Simulation summary

In3Zr2 (space group P4/m); r²SCAN; shear elastic modulus 54 GPa; tensile modulus 136 GPa
B2EuF2O3 (space group P31m); HSE06+D3; maximum local magnetic moment 6.82 Bohr magnetons; μ0M 1.04 T; magnetic energy difference ΔE = E_other − EFM (lowest-energy other order) 0.0 meV per magnetic atom